Simulation summary

Q: What does transition-state theory on r2SCAN+rVV10 with PBEsol's prefactor give for Sn/Rh(110) (single adatom) (remark: this method missed its lab check on barriers; the slab's magnetism may be an artefact)?
A: The rate per path of hopping in the second easiest direction (25 °C) is 3.1e-10 s⁻¹, the rate per path of hopping in the second easiest direction (100 °C) is 7.6e-06 s⁻¹, the rate per path of hopping in the second easiest direction (250 °C) is 0.76 s⁻¹ and the rate per path of hopping in the second easiest direction (400 °C) is 450 s⁻¹.

Task: estimate the transition-state theory on r2SCAN+rVV10 result for an isolated Ni adatom on Cu(110) under 3% biaxial compressive strain (remark: not checked against measurements).
Answer: rate per path of hopping in the second easiest direction (25 °C) 3.9e-11 s⁻¹, rate per path of hopping in the second easiest direction (100 °C) 1.7e-06 s⁻¹, rate per path of hopping in the second easiest direction (250 °C) 0.35 s⁻¹ and rate per path of hopping in the second easiest direction (400 °C) 310 s⁻¹

Task: estimate the transition-state theory on RPBE with r2SCAN+rVV10's prefactor result for Re/W(100) (single adatom) (remark: the same calculation in r2SCAN+rVV10 missed its lab check on barriers).
Answer: rate per path of hopping in the second easiest direction (25 °C) 5.7e-26 s⁻¹, rate per path of hopping in the second easiest direction (100 °C) 2.1e-18 s⁻¹, rate per path of hopping in the second easiest direction (250 °C) 9.3e-10 s⁻¹ and rate per path of hopping in the second easiest direction (400 °C) 5.7e-05 s⁻¹

Task: estimate the transition-state theory on PBEsol with r2SCAN+rVV10's prefactor result for Nb/Mo(211) (single adatom) (remark: the same calculation in r2SCAN+rVV10 missed its lab check on barriers).
Answer: rate per path of hopping in the second easiest direction (25 °C) 9.9e-31 s⁻¹, rate per path of hopping in the second easiest direction (100 °C) 3.4e-22 s⁻¹, rate per path of hopping in the second easiest direction (250 °C) 1.8e-12 s⁻¹ and rate per path of hopping in the second easiest direction (400 °C) 4.5e-07 s⁻¹

Task: estimate the transition-state theory on HSE06//r2SCAN+rVV10 with r2SCAN+rVV10's prefactor result for an individual Ag atom on an uncovered InAs(110) substrate (remark: the same calculation in r2SCAN+rVV10 missed its lab check on barriers).
Answer: rate per path of hopping in the second easiest direction (25 °C) 5.0 s⁻¹, rate per path of hopping in the second easiest direction (100 °C) 990 s⁻¹, rate per path of hopping in the second easiest direction (250 °C) 410000 s⁻¹ and rate per path of hopping in the second easiest direction (400 °C) 1.2e+07 s⁻¹

Q: What does transition-state theory on r2SCAN+rVV10 give for a single Au adatom on hydroxylated α-Al₂O₃(0001), with 15.3 bridging OH per nm² (remark: this method missed its lab check on barriers)?
A: The rate per path of hopping in the second easiest direction (25 °C) is 32 s⁻¹, the rate per path of hopping in the second easiest direction (100 °C) is 5000 s⁻¹, the rate per path of hopping in the second easiest direction (250 °C) is 1.5e+06 s⁻¹ and the rate per path of hopping in the second easiest direction (400 °C) is 3.7e+07 s⁻¹.

Q: What does transition-state theory on r2SCAN+rVV10 give for an individual Ta atom on an uncovered NiAl(110) substrate (remark: this method missed its lab check on barriers)?
A: The rate per path of hopping in the second easiest direction (25 °C) is 6.5e-06 s⁻¹, the rate per path of hopping in the second easiest direction (100 °C) is 0.025 s⁻¹, the rate per path of hopping in the second easiest direction (250 °C) is 300 s⁻¹ and the rate per path of hopping in the second easiest direction (400 °C) is 56000 s⁻¹.

Q: What does transition-state theory on PBEsol with r2SCAN+rVV10's prefactor give for a single Ge adatom on bare InP(110) (remark: the same calculation in r2SCAN+rVV10 missed its lab check on barriers; the prefactor is assumed, and may be tenfold off)?
A: The rate per path of hopping in the second easiest direction (25 °C) is 4.0 s⁻¹, the rate per path of hopping in the second easiest direction (100 °C) is 970 s⁻¹, the rate per path of hopping in the second easiest direction (250 °C) is 510000 s⁻¹ and the rate per path of hopping in the second easiest direction (400 °C) is 1.6e+07 s⁻¹.

Q: What does transition-state theory on rev-vdW-DF2 with r2SCAN+rVV10's prefactor give for an individual Pb atom on an uncovered GaN(101̄0) substrate (remark: the same calculation in r2SCAN+rVV10 missed its lab check on barriers; assumes that the spin changes freely along the path)?
A: The rate per path of hopping in the second easiest direction (25 °C) is 1.1e-09 s⁻¹, the rate per path of hopping in the second easiest direction (100 °C) is 2.1e-05 s⁻¹, the rate per path of hopping in the second easiest direction (250 °C) is 1.6 s⁻¹ and the rate per path of hopping in the second easiest direction (400 °C) is 790 s⁻¹.

Task: estimate the transition-state theory on PBEsol with r2SCAN+rVV10's prefactor result for a single S adatom on bare AlN(10-10) (remark: the same calculation in r2SCAN+rVV10 missed its lab check on barriers; assumes that the spin changes freely along the path).
Answer: rate per path of hopping in the second easiest direction (25 °C) 7.4e-19 s⁻¹, rate per path of hopping in the second easiest direction (100 °C) 1.7e-12 s⁻¹, rate per path of hopping in the second easiest direction (250 °C) 2.9e-05 s⁻¹ and rate per path of hopping in the second easiest direction (400 °C) 0.30 s⁻¹